1. rhombohedral SnPb4Se2Te3 (space group R3m): PBEsol (remark: doubtful: the gap is so narrow that the bands may be inverted) conduction-band effective mass 0.11 mₑ
2. 2H-CuYO2 (space group P6_3/mmc): r2SCAN (remark: doubtful) conduction-band effective mass 0.79 mₑ
3. Y2ScInO6 (space group R-3): MN15-L conduction-band effective mass 0.45 mₑ
4. monoclinic Zn4CdSe3Te2 (space group Cm), -0.8% biaxial strain in the (001) plane: PBEsol conduction-band effective mass 0.08 mₑ
5. orthorhombic TlK2Br3 (space group Immm): r2SCAN conduction-band effective mass 0.53 mₑ
6. trigonal Zn7SrO8 (space group P3m1): r2SCAN conduction-band effective mass 0.21 mₑ
7. rhombohedral ZnKN3O6 (space group R3): BEEF-vdW (remark: doubtful) conduction-band effective mass 5.44 mₑ
8. tetragonal MgC4O4 (space group I4_1/amd): PBEsol conduction-band effective mass 1.55 mₑ